Crystal  Space group  Theory  Average distance from the Al site to its first coordination shell [Å]
theta-Al2O3  -  DFT (r2SCAN)  1.861
Al2Se2S  Cm, no. 8  r2SCAN+D3(BJ)  2.454
intermetallic Y2CoAl3  Cm, no. 8  DFT (r2SCAN)  2.483